Simulation summary

Measurements on unstrained AsGa (F-43m) find a thermal conductivity of 48 W/(m K). With DFT-PBEsol, we obtain for AsGa (shear strain of +0.75% between the [110] and [001] directions) a lowest ω_opt(Γ) (< 0 if imaginary) of 266.7 1/cm, a κl,avg (300 K) of 36.01 W m⁻¹ K⁻¹ and a direction-averaged lattice contribution to the thermal conductivity at room temperature with every element isotopically pure of 36.75 W m⁻¹ K⁻¹.

Calculations on C2HfNb in #187 with DFT-r2SCAN yield a lowest ω_opt(Γ) (< 0 if imaginary) of 92.05 1/cm.